Calculated properties

Calculations on intact adsorbed BuNH2 on Ru(0001) surface with a monolayer of hydrogen adsorbed at fcc hollow sites (coverage 0.99 per nm²) with r2SCAN on r2SCAN+rVV10 geometries yield a work function with the adsorbate of 3.98 eV.
Calculations on reacted SiMe2Cl2 (split into C2H6ClSi (on Rh) and Cl (on Rh)) on clean (111) surface of rhodium (coverage 1.01 per nm²) with r2SCAN on r2SCAN+rVV10 geometries (remark: other products may be lower) yield a work function with the adsorbate of 4.65 eV.
Calculations on reacted InCl3 (split into In (on Ni) and 3 × Cl (on Si)) on clean NiSi(010) (Pnma setting, b the shortest axis) (coverage 0.89 per nm²) with r2SCAN on r2SCAN+rVV10 geometries (remark: the thin slab distorts; the surface is metastable, as it has a lower form; other products may be lower) yield a work function with the adsorbate of 4.58 eV.
Calculations on reacted WCl6 (split into Cl4W (on Al and Ru) and 2 × Cl (on Al and Ru)) on bare RuAl(110) (coverage 1.00 per nm²) with r2SCAN on r2SCAN+rVV10 geometries (remark: other products may be lower) yield a work function with the adsorbate of 5.02 eV.
With r2SCAN on r2SCAN+rVV10 geometries, we obtain for reacted HfCl4 (split into Cl3Hf (on Mo and O) and Cl (on Mo)) on (110) surface of molybdenum with a 2×1 superstructure of oxygen in threefold hollows at half-monolayer coverage (coverage 0.89 per nm²) (remark: other products may be lower) a work function with the adsorbate of 5.13 eV.
With r2SCAN on r2SCAN+rVV10 geometries, we obtain for intact adsorbed N2O on clean (111) surface of iridium (coverage 0.98 per nm²) (remark: at best metastable, as a reacted form is lower) a work function with the adsorbate of 5.92 eV.
With r2SCAN on r2SCAN+rVV10 geometries, we obtain for intact adsorbed trisilylamine on clean C54-TiSi₂(001) slab (coverage 0.64 per nm²) (remark: the thin slab distorts; the surface is metastable, as it has a lower form; at best metastable, as a reacted form is lower; a bond of the surface opens) a work function with the adsorbate of 3.87 eV.
With r2SCAN on r2SCAN+rVV10 geometries, we obtain for intact adsorbed BuNH2 on clean TiN(100) surface (coverage 0.86 per nm²) a work function with the adsorbate of 2.07 eV.